DFT results

O loss from RuO(MeC(NMe)2)* on Ru(10$\bar{1}$5) giving Ru(MeC(NMe)2)* + O*, Me-amd: N,N'-dimethylacetamidinate by RPBE//rev-vdW-DF2 -> activation barrier from the adsorbed reactant 0.56 eV